Formula & Space group & Case & Functional & Remark & Result \\
\hline
Ni$_2$InBi & Immm, no. 71 & - & MACE-MPA-0 (machine-learned potential) & without LO-TO splitting & highest phonon wavenumber at q = 0 (without LO–TO splitting) 159 1/cm \\
Ni7AuIn4 & P-6m2 & at 8 GPa & DFT (PBEsol) & - & DOS near E$_F$ (about ±0.4 eV) 0.633 states/eV per atom \\